DFT results

V_O + NH complex near the a-Al2O3/a-SiO2 interface, 1.2 Å into the amorphous Al2O3 from interface 1 by HSE06 (remark: one site in one model; shallow levels aren't counted; the passivant doesn't stay bonded at the defect; the defect moves or rebonds away from this site; a more oxidized form may be more stable; a charge that is stable in HSE06 wasn't tried in r2SCAN) => stable charge with the Fermi level at the VBM of amorphous Al2O3 6 e, stable charge with the Fermi level at the CBM of amorphous Al2O3 0.00 e